DFT results

Q: What does PBEsol ΔSCF on r2SCAN+rVV10 geometries give for a Ru atom (in C5H5Ru; bonded to 5 C, and to O and Ru of the surface) of the adsorbed product of the step RuCp2 → Ru(C5H5)* + C5H5* on O(2×2)/Ru(0001) surface with hcp-site O at 1/4 ML coverage (adsorbate coverage of 0.99 per nm²) (remark: not checked against measurements; the product may have lower forms; less sure for a transition metal in a compound)?
A: The core-level Ru 3d5/2 binding-energy shift (relative to Ru bonded to 10 C in gaseous RuCp2, after adding the adsorbate-free surface's work function) is -0.73 eV.

Task: estimate the PBEsol ΔSCF on r2SCAN+rVV10 geometries result for a surface Ru atom (bonded to 6 Al and 4 Ru, and to Cl of the adsorbate; level with the adsorbate-free surface's top heavy atom; one of 2 alike) beside reacted HfCl4 (split into Cl3Hf (on Al and Ru) and Cl (on Al and Ru)) on bare (110) face of RuAl (adsorbate coverage of 1.00 per nm²) (remark: its lab check passed, but had no case like this; other products may be lower).
Answer: Ru 3d5/2 CLS relative to the substrate component -0.02 eV